{"formula": "P for Si in plane 2 (site 4, with 1 Ni, 2 Ge and 2 Si as neighbours) at a contact of amorphous Ni0.50(Si,Ge)0.50 on Si0.5Ge0.5, sample 4", "xc": "a tunnelling model on HSE06 + SOC", "log10 of the contact resistivity in Ω cm²": -8.78}
{"formula": "substitutional Sb on Si site 13 (5 Ti and 4 Si neighbors) in the film of the amorphous Ti₀.₃₃Si₀.₆₇/Si contact (sample 4)", "xc": "a tunnelling model on HSE06 + SOC", "log10 of the contact resistivity in Ω cm²": -8.98}
{"formula": "P for Si in plane 1 (site 1, with 3 Ge and 1 Si as neighbours) at a contact of amorphous Ti0.50(Si,Ge)0.50 on Si0.5Ge0.5, sample 15", "xc": "a tunnelling model on HSE06 (VASP, unrelaxed)", "log10 of the contact resistivity in Ω cm²": -9.15}
{"formula": "As dopant occupying the Ge position at site 3, next to 1 Ti and 3 Ge, within amorphous Ti₀.₅₀(Si,Ge)0.50 in contact with Si₀.₅Ge₀.₅ (sample 11)", "xc": "a tunnelling model on HSE06 + SOC", "log10 of the contact resistivity in Ω cm²": -8.54}
{"formula": "substitutional S on Si site 1 of plane 2, with 4 Si nearest neighbors, in sample 14 of an amorphous Ti₀.₅₀Si₀.₅₀ contact to Si", "xc": "a tunnelling model on r2SCAN (VASP, relaxed)", "log10 of the contact resistivity in Ω cm²": -9.27}
{"formula": "substitutional Sb on Si site 1 of plane 3, with 4 Si nearest neighbors, in sample 3 of an amorphous Ni₀.₅₀Si₀.₅₀ contact to Si", "xc": "a tunnelling model on HSE06 + SOC", "log10 of the contact resistivity in Ω cm²": -9.34}
{"formula": "substitutional Sn on Si site 1 of plane 4, with 4 Si nearest neighbors, in sample 2 of an amorphous Zr₀.₅₀Si₀.₅₀ contact to Si", "xc": "a tunnelling model on HSE06 + SOC", "log10 of the contact resistivity in Ω cm²": -9.01}
{"formula": "B_Si at the a-Ti₀.₅₀Si₀.₅₀/Si contact (plane 3, site 1, 4 Si neighbours, wide sample 1)", "xc": "a tunnelling model on HSE06 + SOC", "log10 of the contact resistivity in Ω cm²": -8.39}